ZrCd in P4/nmm, (110) surface, 8.7 Å film | v2-sregTM | E_vac − EF 3.8 eV
MgCdZnS3 in P63mc | PET-OMAD-S (machine-learned potential) | minimum optical phonon frequency ω_min at the Γ point (imaginary modes negative) 26.34 1/cm
HfTaAu (100) in #129, 8.6 Å slab | optB88-vdW | N(E) within ~0.2 eV of EF 0.822 states/eV per atom
Hf5Ga6 in #65, neutral vacant Hf site (site 1 of 3), 44-atom host supercell, Hf-rich regime | PET-OMAD-S (machine-learned potential) | E_form 2.9 eV
SrCa11 in #123, neutral vacant Ca site (site 2 of 5), 24 atoms per supercell | r2SCAN | N(E) within ~0.4 eV of EF 1.126 states/eV per atom
CaNi2Ga in #194 | PBEsol | C33 92.97 GPa | C44 17.70 GPa | polycrystalline Poisson's ratio ν (Hill average) 0.297 | isotropic aggregate VP 4.637 km s⁻¹ | speed of sound (shear waves, polycrystal) 2.490 km s⁻¹ | Debye temperature derived from elastic moduli 319.6 K
KAlSiO4 in #82, neutral Si on the Al site, 28 atoms per supercell | HSE06 | calculated widest band gap in the vicinity of the Fermi level 6.142 eV | calculated HOMO-LUMO gap 0.000 eV
Ta2Si in I4/mcm, Cr substituting for Si, 1 in 8 | r2SCAN+SOC | N(E) within ~0.4 eV of EF 0.571 states/eV per atom